{"compound": "amorphous InGaZnO4 cooled from the melt at 270 K/ps", "system": "O atom (bonded to 2 In and 2 Zn; 3.03 Å from the defect) at interstitial H (charge -1; as a hydroxyl; nearest metals Ga at 2.5 Å, Ga at 2.6 Å, Zn at 2.6 Å, In at 2.7 Å and Ga at 2.8 Å)", "method": "DFT-r2SCAN", "remark": "such values missed their lab check; a learned potential made the glass; it may ionize in a larger cell; metals trap two of the electrons, and in HSE06 such forms are almost never as stable as charge +1; includes a lasting rearrangement of the glass", "¹⁷O quadrupolar coupling constant C_Q [MHz]": -2.34, "quadrupole asymmetry parameter η": 0.40}